{"formula": "rutile-type IrO₂", "case": "rhenium substitutional on iridium (Re_Ir), site fraction 1/8", "xc": "vdW-DF2", "remark": "doubtful", "net spin moment of the cell [μB]": 0.205}
{"formula": "VAu₃", "sg": "P4/nmm", "case": "(110) facet, 4.4 Å thick layer", "xc": "DFT (r2SCAN)", "work function [eV]": 4.89}
{"formula": "Ta₄TiC₅", "sg": "R-3m", "case": "vanadium substitutional on tantalum (site 2 of 2), site fraction 1/16", "xc": "N12", "density of states within about 0.4 eV of the Fermi level [states/eV per atom]": 0.333}
{"formula": "GaAlSe₃", "sg": "Cmc2₁", "case": "2D slab, thickness 1 layer", "xc": "rVV10", "cleavage energy [J/m2]": 0.35}
{"formula": "MgB₂C₂", "sg": "Pnnm", "case": "(001) facet, 8.3 Å thick layer", "xc": "PBEsol+D3(BJ)", "remark": "doubtful: it includes the strain energy of another functional's geometry", "surface energy [J/m2]": 3.05}
{"formula": "CaPS₃", "case": "neutral vacancy on the phosphorus sublattice (V_P) in a sheet, 40-atom simulation cell", "xc": "hybrid DFT (HSE06)", "remark": "doubtful", "ionization potential [eV]": 4.99}
{"formula": "ilmenite-type ZnTiO₃", "case": "(10-11) facet, 16.7 Å thick layer", "xc": "r2SCAN+D3(BJ)-ATM", "surface energy [J/m2]": 1.46}
{"formula": "Y8C3NS4", "sg": "R-3m", "xc": "AM05", "density of states within about 0.4 eV of the Fermi level [states/eV per atom]": 0.150}
{"formula": "TaPd₆Cu₅", "case": "(010)-cut slab, ~12 Å thick ({110} of the parent tetragonal lattice)", "xc": "HISS", "density of states within about 0.2 eV of the Fermi level [states/eV per atom]": 0.232}
{"formula": "BaPd3Ga4", "sg": "P4/mmm", "case": "Al substituting for Ga, 1 in 16", "xc": "DFT-PBEsol", "substitution energy [eV]": -0.17}
{"formula": "TiPd3Zn2", "sg": "P4/mmm", "case": "neutral Pd vacancy (next to 4 Pd and 8 Zn), 24-atom cell, from the pure elements", "xc": "MACE-MPA-0 (machine-learned potential)", "formation energy [eV]": 1.45}
{"formula": "B8 BaO", "case": "lutetium substitutional on barium (Lu_Ba), Lu doping level: 4.17%", "xc": "DFT (r2SCAN)", "lattice constant a [Å]": 3.769, "lattice constant c [Å]": 6.567, "mean distance from the doped site to its 6 nearest neighbours [Å]": 2.341, "change in volume per atom [%]": -1.658}
{"formula": "Cs₃KNiO₄", "sg": "Cm", "xc": "DFT (r2SCAN)", "largest spin moment on one atom [μB]": 0.954, "energy of mixing from Cs4NiO4 and K4NiO4 in the C2/m structure [meV/atom]": 10.22}
{"formula": "TiCoAl", "sg": "P-62m", "xc": "DFT (r2SCAN)", "density of states within about 0.2 eV of the Fermi level [states/eV per atom]": 0.530, "spin polarisation near the Fermi level [%]": 5.24, "largest spin moment on one atom [μB]": 0.543}
{"formula": "Ba₂PtSi", "sg": "Amm2", "case": "germanium substitutional on silicon (Ge_Si), site fraction 1/8", "xc": "DFT (r2SCAN)", "lattice constant a [Å]": 4.537, "lattice constant b [Å]": 5.119, "lattice constant c [Å]": 10.84, "mean distance from the doped site to its 2 nearest neighbours [Å]": 2.534, "change in volume per atom [%]": 0.262}
{"formula": "Rh₂Zn₄GeSi", "sg": "P-6m2", "xc": "DFT (r2SCAN)", "lattice constant a [Å]": 4.082, "lattice constant c [Å]": 8.202, "density [g/cm³]": 7.969, "mean distance to the nearest neighbour [Å]": 2.495, "shortest distance between two atoms [Å]": 2.357}